With PBEsol, we obtain for the Ru-Al compound RuAl$_{3}$ (Pm$\bar{3}$n) (remark: without LO-TO splitting) a highest Γ-point phonon frequency of 576 cm-1.